Computed values

- Ba2Ni5Ge4 [C2/m]: r²SCAN DOS within ~0.4 eV of EF 0.556 states/eV per atom